Simulation summary

Within r2SCAN meta-GGA, C on Si's site next to P on Si's site in α-quartz SiO2 [P3221] (charge +1) (remark: such values missed their lab check) is found to have an O 1s initial-state CLS (binding-energy scale, perfect-crystal reference) of one atom at a distance of 3.1 Å from the defect centre of 1.43 eV, a Si 2p initial-state CLS (binding-energy scale, perfect-crystal reference) of one atom at a distance of 3.2 Å from the defect centre of 1.42 eV, a Si 2p initial-state CLS (binding-energy scale, perfect-crystal reference) of one atom at a distance of 3.5 Å from the defect centre of 1.51 eV, a Si 2p initial-state CLS (binding-energy scale, perfect-crystal reference) of one atom at a distance of 3.6 Å from the defect centre of 0.95 eV, a Si 2p initial-state CLS (binding-energy scale, perfect-crystal reference) of one atom at a distance of 3.9 Å from the defect centre of 1.47 eV and a Si 2p initial-state CLS (binding-energy scale, perfect-crystal reference) of one atom at a distance of 4.0 Å from the defect centre of 0.96 eV.
Within r2SCAN meta-GGA, the O vacancy adjacent to an interstitial H atom in baddeleyite-type HfO$_2$ (charge -1, on the O site with 4 Hf at 2.14 to 2.25 Å) (remark: such values missed their lab check) is found to have an O 1s BE shift vs. defect-free bulk in the initial-state approximation (single atom 3.1 Å from the defect centre, higher-valued of 2 environments at this distance) of -0.05 eV, an O 1s ΔBE (initial state, defective minus perfect crystal, 2-atom average at 3.3 Å from the defect center) of -0.12 eV and an O 1s ΔBE (initial state, defective minus perfect crystal, 2-atom average at 4.0 Å from the defect center) of -0.32 eV.
Within r2SCAN meta-GGA, Zr-site Ca in monoclinic ZrO$_2$ (charge -2) (remark: such values missed their lab check) is found to have an initial-state O 1s BE shift vs. pristine bulk (one atom at 2.2 Å from the defect center, lower-valued of 2 distinct environments there) of -0.91 eV, an O 1s BE shift vs. defect-free bulk in the initial-state approximation (single atom 2.2 Å from the defect centre, higher-valued of 2 environments at this distance) of -0.81 eV, an O 1s ΔBE (initial state, defective minus perfect crystal, 2-atom average at 2.3 Å from the defect center) of -0.72 eV, a mean O 1s BE shift vs. defect-free bulk in the initial-state approximation (2 atoms 2.4 Å from the defect centre, lower-valued of 2 groups at this distance) of -0.74 eV, an O 1s BE shift vs. defect-free bulk in the initial-state approximation (single atom 2.4 Å from the defect centre, higher-valued of 2 environments at this distance) of -0.57 eV and an O 1s initial-state CLS (binding-energy scale, perfect-crystal reference) of one atom at a distance of 3.6 Å from the defect centre of -0.35 eV.